First-principles data

AgCu5 (P4/mmm), -0.75% uniaxial strain along [110] by PBEsol → atomic volume 12.3 Å^3/atom
Ti2TaMo3 (P2/m, #10) by PBEsol (remark: without LO-TO splitting) → top zone-centre optical mode 258 cm-1